Simulation summary

crystal, space group, method, remark, energy of mixing from AsP and SbAs in the R3m structure [meV/atom]
Sb3As4P, "R3m, rhombohedral", SCAN, doubtful: it includes the strain energy of another functional's geometry, 25.80